First-principles data

PBEsol+SOC gives a (001) film of Pt6Ni2Al (about 8 Å thick (on the ordered crystal's own axes)) a density of states within about 0.2 eV of the Fermi level of 1.306 states/eV per atom and a largest spin moment on one atom of 0.001 μB.